Simulation summary

BeZn2STe2 (P6_3mc), chlorine substitutional on sulfur (Cl(S)), 1 in 8; GAM (remark: doubtful: the moment doesn't fit the electron count, so bands are partly filled on this k-mesh); net spin moment of the cell: 0.557 μB; largest spin moment on one atom: 0.036 μB